DFT results

ordered ZnS₀.₂₅Se₀.₇₅ (space group P3m1); DFT-r2SCAN; ε(0) 9.1
InIrZrMg (space group F4̄3m), -3% uniaxial strain along [110]; DFT-r2SCAN; ε(0) 35.0
Rb3K2AgSb2 (space group R-3m); DFT-PBEsol (remark: doubtful); ε(0) 13.7
ZrCa₆Se₈ (space group Fm3̄m), at 4 GPa; DFT-PBEsol; ε(0) 13.0
Zn₃Sr₂BaO₆ (space group C2); DFT-r2SCAN; ε(0) 12.5
Zn₃Mg₃S₂Se₂Te₂ (space group P1); DFT-PBEsol; ε(0) 9.2
InAl4As4Sb (space group Imm2); DFT-PBEsol (remark: doubtful); ε(0) 13.1
PdBaO₃ (space group P6₃mc); DFT-r2SCAN; ε(0) 15.0
barium silicofluoride (BaSiF₆) (space group Fm3̄m); r2SCAN+D4; ε(0) 4.4
SrCs₂Ge₂Se₂S₂ (space group C2/m), on the lattice of Cs2SrSn2Se2S2; DFT-r2SCAN (remark: doubtful); ε(0) 12.9
PbIn₂CaBr₆ (space group R3), -1.5% uniaxial strain along [0001]; DFT-PBEsol; ε(0) 14.5
Y₂GaScInN₅ (space group Cm); DFT-PBEsol; ε(0) 12.7
TiKF₅ (space group Immm); r2SCAN+D3(BJ)-ATM; ε(0) 14.7
Ba4AsTe2I (space group I4/mmm), on the lattice of Ba4SbTe2I; DFT-PBEsol (remark: doubtful); ε(0) 20.1
ZrCu₄S₄ (space group I4̄2m), -0.8% biaxial strain in the (110) plane; DFT-r2SCAN; ε(0) 9.8
BiRbO₂ (space group C2/c); DFT-r2SCAN; ε(0) 11.5